According to ωB97M-V//ωB97X-D3(BJ), the separation of Zn(OSiH3)⁺ into Zn⁺ and SiH3O fragments in vacuum (remark: not checked against measurements; the ion is at best metastable) has a ΔE of dissociation at 0 K of 2.69 eV.
At the ωB97M-V//ωB97X-D3(BJ) level, cleavage of free SnF2Br2⁺ into SnFBr2 and F with the charge retained on the F fragment (remark: not checked against measurements) shows a ΔE of dissociation at 0 K of 10.85 eV.